Simulation summary

We ran HSE06 on interstitial H in 1T-ZrS2 (P-3m1) and found that its donor level (0/+) above Ev is 1.66 eV and its donor level (0/+) below Ec is 0.02 eV.